DFT results

formula  space group  theory  magnetization M [Bohr magnetons per atom]
Li3Y3GaAl2  P-62m  PBE  0.00